crystal	symmetry	theory	phonon-limited resistivity at 300 K [μΩ cm]
Pd2Ta3	I4/mmm	GGA-PBEsol	19.5